Computed values

an extra Pt atom in amorphous HfO2, charge -1, mean over cells' lowest sites by r2SCAN (remark: this method missed its lab check; a learned potential made the glass) -> separation of the platinum atom from its closest neighbor 2.17 Å